Calculated properties

Crystal	Symmetry	Case	Functional	Remark	Result
Mo((CH3)3CN)2(N(CH3)2)2* → Mo((CH3)3CN)(N(CH3)2)2* + (CH3)3CN* on Mo(321) at an Si precoverage of 5.4 nm⁻²	-	1.67 nm² cell	optB88-vdW//rev-vdW-DF2	the same calculation in rev-vdW-DF2 missed its lab check on clean surfaces' barriers	activation energy from the adsorbed reactant 0.78 eV; apparent activation energy relative to the gas-phase reactant -2.15 eV
addition reaction WOF4 + BCl3 → W(BCl2O)ClF4 in the gas phase	-	-	transition-state theory with Eckart tunneling on r²SCAN-D4//ωB97X-D3(BJ)	not checked against measurements; may be far slower at low pressure	log10 rate constant (cm3 molecule-1 s-1, 100 °C, high-P limit) -21.4; log10 rate constant (cm3 molecule-1 s-1, 200 °C, high-P limit) -20.0; log10 rate constant (cm3 molecule-1 s-1, 300 °C, high-P limit) -19.0; log10 rate constant (cm3 molecule-1 s-1, 400 °C, high-P limit) -18.3
the aqueous cleavage of the Si-O bond of SiF3-OSi(OH)3 (a cluster model of SiO2) by HF2⁻	-	no further explicit waters, etchant at 1 mol/L, associative path	ωB97M-V/SMD//B3LYP-D4	this method missed its lab check; with so few waters the separated reactants lie too high, so the etchant seems too reactive	G_rel of the product complex (25 °C, reference: infinitely separated reactants) -53.8 kJ mol⁻¹
clean Ir(111) surface	-	band of the antisymmetric C-H stretch of CH3 bonded to Ir (2 modes per cell) at the reacting site after the step Pt(MeCp)Me3 → Pt(MeCp)Me2* + Me*, 1.0 nm² cell	PBEsol	other bonds also changed, which the equation doesn't show; the product may have lower forms	bond length averaged over the stretching bonds 1.103 angstrom
a single Co adatom on two layers of pseudomorphic Ni on Co(0001)	-	-	RPBE	the added element's arrangement is assumed	nearest-neighbor Ni distance at the saddle point of the minimum-barrier hop 2.22 angstrom; perpendicular height at the transition state for the most favourable hop, referenced to the clean surface's highest atom 1.71 angstrom; q_Bader at the saddle point of the easiest hop 0.19 e; absolute value of the Hirshfeld-projected spin moment on the adatom, easiest-hop TS 2.23 μB
Si(001) surface covered with SiO2	-	Si dangling bond (backed by three Si, a centre of the Pb family) near the interface, 0.9 Å into the Si from interface 1, total charge 0, reaction: Si-Cl + H2O → Si-OH + HCl	r²SCAN + harmonic transition-state theory	one path at one site in one model; only H's modes are counted; no tunnelling; not checked against measurements	kH/kD for the forward reaction at 125 °C 3.1; kH/kD for the forward reaction at 400 °C 2.1
rhombohedral Bi2Se3	R-3m	interstitial Au, in the growth that favours it most, with chemical potentials relative to the elements of 0 eV for Au	r²SCAN+rVV10 with HSE06 band edges	a lower state may be missing; not checked against measurements	formation energy in the +3 charge state with the Fermi level at the valence band maximum 0.60 eV; formation energy in the +2 charge state with the Fermi level at the valence band maximum 0.58 eV; formation energy in the +1 charge state with the Fermi level at the valence band maximum 0.45 eV; E_form (EF at midgap) 0.85 eV
monoclinic zirconia	P21/c	Cl substitutional on O adjacent to a Sr substitutional on Zr, in its lowest form at each charge	HSE06	the supercell may bias an open shell's anisotropy; unreliable, as a carrier is only weakly bound; not checked against measurements	lowest principal value of the elastic dipole tensor for q = -2, EF = E_VBM (positive = expansive) 11.7 eV; intermediate principal component of the defect elastic dipole in charge state -2, Fermi energy at the valence-band maximum, positive for a defect that expands the host 28.9 eV; highest principal component of the elastic dipole tensor, P_max (charge state -2, Fermi level at the valence band maximum, positive for expansion of the host) 38.2 eV
a single In adatom on Au(100)	-	-	RPBE	the same calculation in r2SCAN+rVV10 missed its lab check on metal adatoms	E_ads (vs. isolated atom, negative = bound) -2.619 eV
amorphous Ga-Zn oxide (Ga:Zn = 1:2)	-	O atom (bonded to 1 Ga and 3 Zn; 3.68 Å from the defect) at interstitial H (charge -1; as H on metal; nearest metals Zn at 1.7 Å, Ga at 1.8 Å, Ga at 2.7 Å, Zn at 2.8 Å and Zn at 3.0 Å)	r2SCAN	such values missed their lab check; a learned potential made the glass; usually not the lowest form at this charge; includes a lasting rearrangement of the glass	oxygen-17 quadrupolar coupling C_Q -2.65 MHz; η (EFG) 0.30
hydroxylated α-Al2O3(1-102), with 4.1 terminal OH and 4.1 bridging OH per nm², after replacing 8.2 OH per nm² by Br	-	removal of one surface atom as AlBr3(g), 1.22 nm² cell	RPBE//r²SCAN+rVV10	not checked against measurements; a rebuilt layer, which a real surface needn't reach; an upper bound; the starting surface has a lower form	lowest-energy removal cost among the sites examined, any ligands taken off the surface 0.68 eV
In-Ga-O in the amorphous phase (In:Ga at. ratio 2:1)	-	O atom (bonded to 2 In and 1 Ga; to 3 In and 1 Ga without the defect; 3.95 Å from the defect) at an O vacancy with one H 2.6 Å away (charge -1; as H on metal; the missing O was bonded to 2 In and 1 Ga; the metals nearest to the vacant site are In at 1.4 Å, In at 1.9 Å, Ga at 2.2 Å, In at 3.4 Å and In at 3.4 Å)	r2SCAN	not checked against measurements; a learned potential made the glass; metals trap two of the electrons, and in HSE06 such forms are almost never as stable as charge +1; without the cell's charged background, about 0.2 eV higher per unit of positive charge; with the core hole its sign may differ	initial-state O 1s binding energy relative to the average for oxygen in the defect-free film 0.17 eV; initial-state O 1s core-level shift (CLS) from the same atom's binding energy in the pristine structure 0.11 eV
zero-bias junction of w-Al0.67Sc0.33N(0001) with Ti-terminated TiN(111) on both sides	-	8 cation planes thick, ordered alloy with zigzag chains of the rarer cation, rock-salt TiN strained to fit the film, abrupt single-domain model, with Ta in place of the metal of the electrode's first plane at its top interface, at the bottom electrode	LDA on r²SCAN+rVV10 geometries	the same calculation in r2SCAN+rVV10 missed its lab check; the electrode is strained by up to 5.6%; an electrode reconstructed; includes any change in the interface's bonding	electron barrier with polarization pointing away from the electrode minus that with it pointing toward the electrode -0.91 eV
TaO(C2O4)(OH)3²⁻ ion in water solution	-	distorted octahedral, singlet, ligand bound by 2 carboxyl O; ligand, in any protonation state: oxalate	ωB97M-V/SMD//B3LYP-D4 with no outer waters	-	partial charge on Ta from IAO population analysis 1.88 e; IAO charge on the oxalate ligand -1.52 e; ⟨q_IAO⟩ of the OH ligands -0.50 e; O(oxo) IAO charge -0.87 e; IAO charge on the most positive H 0.397 e
clean InAs(111)B(2×2) slab	-	reaction Zn(C2H5)2(g) → ZnC2H5* + C2H5* (dissociative adsorption) at two atoms of one trimer (bare As and bare As), 1.92 nm² cell	transition-state theory on r²SCAN+rVV10	this method missed its lab check on barriers	decadic logarithm of the rate per available site in 1/s, from the gas phase over the barrier, at 1 Torr and 400 °C -0.7; decadic logarithm of the rate per available site in 1/s, from the gas phase over the barrier, at 1 Torr and 550 °C -0.4; decadic logarithm of the rate per available site in 1/s, from the gas phase over the barrier, at 1 Torr and 700 °C -0.2; common logarithm of the rate constant in s⁻¹ for the adsorbed reactant to cross the barrier at 400 °C 6.9; common logarithm of the rate constant in s⁻¹ for the adsorbed reactant to cross the barrier at 550 °C 7.9; common logarithm of the rate constant in s⁻¹ for the adsorbed reactant to cross the barrier at 700 °C 8.6
molybdenum mononitride	Pnma	Cl trapped at a vacancy of N, Cl next to 6 Mo and 7 N, including the vacancy's formation, Cl taken from Cl2 gas, removed N referred to the pure element	RPBE on rescaled r²SCAN geometries	not checked against measurements; the defect's cell may have distorted, which slightly raises its energy	energy of solution ΔE_sol (ZPE not included) 3.82 eV; energy of solution corrected for zero-point vibrations using r2SCAN frequencies 3.87 eV
CH3CHI on CO-precovered Ru(0001) (9.8 CO/nm²)	-	1.02 nm² cell	RPBE//rev-vdW-DF2	the same calculation in rev-vdW-DF2 missed its lab check on clean surfaces; an adsorbed state may be short-lived	E_f [CH4(g)/HI(g)/H2(g) reference] 3.45 eV; adsorption energy penalty vs. the clean surface (positive = weaker binding) 0.12 eV
zircon-type hafnium silicate	-	F substitutional on O adjacent to a Si-on-Hf antisite, charge 0, spin 1/2, about C1 symmetry, nucleus: O with 1 Si at 1.60 Å and 1 Hf at 2.15 Å, 2.45 Å from the atom with the most spin	HSE06	-	isotropic hyperfine parameter a for ¹⁷O -87.9 MHz; anisotropic ¹⁷O hyperfine coupling constant b (A∥ = a + 2b) -7.86 MHz; quadrupolar coupling constant χ of oxygen-17 2.61 MHz; quadrupole asymmetry parameter 0.87; integrated spin magnetization in the atom's Voronoi volume 0.064 electrons; local s-channel spin population (PAW-sphere projection) 0.010 electrons
2H-MoTe2 (P63/mmc) substitutionally doped with arsenic to 2.6×10²⁰ cm⁻³ (1% of the tellurium sites)	-	bulk layered crystal, periodic array of neutral dopants, at the undoped r2SCAN+rVV10 lattice, no spin-orbit coupling	TASK on r²SCAN+rVV10 geometries	the same calculation in HSE06 missed its lab check	calculated dopant-induced band-gap change ΔEg between host-derived band edges -0.052 eV
rutile SnO2	P42/mnm	Au on Sn's site, charge 0, spin 1/2, about C2h symmetry, nucleus: O with 1 Au at 2.03 Å and 2 Sn at 2.07 to 2.10 Å, 2.03 Å from the atom with the most spin, mean of 2 alike	r²SCAN on HSE06 geometries	-	quadrupolar coupling constant χ of oxygen-17 9.03 MHz; integrated spin magnetization in the atom's Voronoi volume 0.029 electrons
e + NbF4Cl → Cl + NbF4+ + 2e (dissociative ionization, gas phase)	-	-	CCSD(T)//ωB97X-D3(BJ)	not checked against measurements	thermochemical threshold Eth(0 K) 11.81 eV
gaseous ErC14H19O in the saturated vapor over solid Er2(OtBu)2(C5H5)4	-	molecular crystal, space group P21/c, 2 formula units per primitive cell	r²SCAN+rVV10//rev-vdW-DF2	the same calculation in rev-vdW-DF2 missed its lab check on differences between like compounds; melting and decomposition are ignored; a very soft mode may overstate the entropy and pressure	amount fraction at the temperature at which the equilibrium vapour pressure is 1 Torr 0.96
thermal ALD of ZrSi2 on Si-terminated ZrSi2(021) (axes c < a < b) from Zr(CH3)2Cp2, then SiH2Cl2	-	doses: 10 Pa for 2 s then 100 Pa for 10 s, with 5 s purges	a mean-field microkinetic model on rev-vdW-DF2 (worse than guessing on published processes)	this model missed its lab check; the model has no sink for the precursor's carbon, so any that stays limits growth; some by-products' volatility is assumed; no growth of ZrSi2, with solid SiC favoured; that may be false, as this functional puts deposition too far uphill	net Si atom uptake per ALD cycle at 100 °C 0.00 atoms/nm²; net Zr atom uptake per ALD cycle at 100 °C 0.00 atoms/nm²; net Si atom uptake per ALD cycle at 200 °C 0.00 atoms/nm²; net Zr atom uptake per ALD cycle at 200 °C 0.00 atoms/nm²
Nb 3-atom cluster supported on TiN(111) with a complete F layer occupying the next layer of N sites	-	lowest form found, including any reaction with the surface	RPBE	the same calculation in r2SCAN+rVV10 missed its lab check; it reacts with the surface, and a lower structure may well be missing; an idealized termination	per-atom dissociation energy of the supported cluster into isolated adatoms 1.86 eV; excess energy per atom relative to the bulk metal 1.95 eV; E_bind per atom, free-atom reference (positive = stable) 4.43 eV